First-principles data

SiO2 in P6322 (-0.8% uniaxial strain along [0001]) was studied in HSE06 hybrid DFT, where its average strain perpendicular to the loading direction equals 0.321 %.

Within r2SCAN meta-GGA, MAX-phase Ti2GaN (+1.6% [1-100] uniaxial strain) is found to have an average strain perpendicular to the loading direction of -0.352 %.

ZrTe in P-6m2, No. 187 (-1.5% [1-100] uniaxial strain) was studied in r2SCAN meta-GGA, where its average strain perpendicular to the loading direction equals 0.431 %.

Within HSE06 hybrid DFT, MgAl10O16 in R3m, No. 160 (+1.6% [1-100] uniaxial strain) is found to have an average strain perpendicular to the loading direction of -0.394 %.

AlGaPbBr6 in R3, No. 146 (+0.5% [11-20] uniaxial strain) was studied in r2SCAN+D3(BJ), where its average strain perpendicular to the loading direction equals -0.141 %.

ordered Mg0.5Hg0.5S0.25Se0.75 in R3m, No. 160 (+0.75% [1-100] uniaxial strain) was studied in HSE06 hybrid DFT, where its average strain perpendicular to the loading direction equals -0.253 %.

Ti2Rh in I4/mmm (+3% uniaxial strain along [001]) was studied in r2SCAN meta-GGA, where its average strain perpendicular to the loading direction equals -0.852 %.

Within r2SCAN meta-GGA, μ-Ta7Co6 (+3% [0001] uniaxial strain) is found to have an average strain perpendicular to the loading direction of -0.797 %.

ZrIr2SiGe in I4mm (-1.5% uniaxial strain along [001]) was studied in r2SCAN meta-GGA, where its average strain perpendicular to the loading direction equals 0.445 %.

Within r2SCAN meta-GGA, BaYCu2Ga2 in P-3m1 (-1.2% uniaxial strain along [1-100]) is found to have an average strain perpendicular to the loading direction of 0.341 %.

MgZn4Se2Te3 in R3m (+2% uniaxial strain along [11-20]) was studied in r2SCAN meta-GGA, where its average strain perpendicular to the loading direction equals -0.571 %.

TeI4 in I41/amd, No. 141 (+0.75% [001] uniaxial strain) was studied in r2SCAN+D3(BJ), where its average strain perpendicular to the loading direction equals -0.200 %.

TiRh in P4/mmm, No. 123 (+3% [001] uniaxial strain) was studied in r2SCAN meta-GGA, where its average strain perpendicular to the loading direction equals -1.028 %.

Within r2SCAN meta-GGA, ilmenite-type CuVO3 in R-3 (+1.5% uniaxial strain along [0001]) is found to have an average strain perpendicular to the loading direction of -0.334 %.

ordered Mg0.2Cd0.8S0.8Te0.2 in R3m, No. 160 (-1.2% [0001] uniaxial strain) was studied in HSE06 hybrid DFT, where its average strain perpendicular to the loading direction equals 0.357 %.

NaHCl2 in Pnnm, No. 58 (+3% [010] uniaxial strain) was studied in HSE06 hybrid DFT, where its average strain perpendicular to the loading direction equals -0.911 %.